Computed values

1. bare (0001) face of ruthenium, (2,4-dimethylpentadienyl)(ethylcyclopentadienyl)ruthenium adsorbed on a full inhibitor layer of pyridine (bound by pyridine → pyridine*; 2.5 per nm²), 1.57 nm² slab cell, gas phase at 10 Pa: transition-state theory on r2SCAN+rVV10 (remark: not checked against measurements; with estimated vibrations) log10 of the fractional coverage of physisorbed or chemisorbed intact molecules in equilibrium with the gas at 250 °C, not counting reactions -7.4
2. OH-terminated amorphous SiO2 (4.1 OH nm⁻²), dimethylbis(methylcyclopentadienyl)hafnium adsorbed on a full inhibitor layer of (dimethylamino)trimethylsilane (bound by SiMe3(NMe2) + H* → SiC3H9* + C2H7N; 2.8 per nm²), 1.45 nm² slab cell, gas phase at 10 Pa: transition-state theory on ωB97M-V//r2SCAN+rVV10 (remark: not checked against measurements; one patch of a glass that a learned potential made; the slab has a lower form; with estimated vibrations) log10 of the fractional coverage of physisorbed or chemisorbed intact molecules in equilibrium with the gas at 250 °C, not counting reactions -8.2
3. amorphous Si3N4 with 4.3 NH2 and 4.3 NH per nm², bis(tert-butylimido)bis(dimethylamido)molybdenum adsorbed on a full inhibitor layer of butanal (bound by butanal → C4H8O*; 0.9 per nm²), 1.16 nm² cell, gas at 10 Pa: transition-state theory on HSE06-D3(BJ)//r2SCAN+rVV10 (remark: not checked against measurements; crowded by its periodic images; one patch of a glass that a learned potential made; the slab has a lower form; with estimated vibrations) log10 of the fractional coverage of physisorbed or chemisorbed intact molecules in equilibrium with the gas at 250 °C, not counting reactions -3.9
4. bare (110) face of tungsten, trimethylaluminium adsorbed on a full inhibitor layer of butanethiol (bound by BuSH → C4H9* + S* + ½ H2; 2.7 per nm²), 1.48 nm² slab cell, gas phase at 10 Pa: transition-state theory on optB88-vdW//r2SCAN+rVV10 (remark: not checked against measurements; with estimated vibrations) log10 of the fractional coverage of physisorbed or chemisorbed intact molecules in equilibrium with the gas at 250 °C, not counting reactions -4.9